Computed values

Boltzmann transport at a constant relaxation time (r²SCAN's bands fitted to HSE06's, with spin-orbit coupling) run on Cs2CaH4 (I4/mmm), temperature: 600, bands: hse06, doping: 20 finished: thermopower at 600 K for hole doping of 10²⁰ cm⁻³ within the constant scattering time approximation = 309 μV/K, conductivity effective mass at a hole concentration of 10²⁰ cm⁻³ and 600 K = 1.52 m_e, complexity factor (p-type, 10²⁰ carriers/cm³, 600 K) = 2.2, maximum p-type power factor at 600 K (τ = 10 fs) = 26.9 μW/(cm K²), maximum p-type power factor along the best axis at 600 K (τ = 10 fs) = 38.1 μW/(cm K²), p-type PF_best/PF_worst at 600 K and the optimal doping for the best axis = 8.5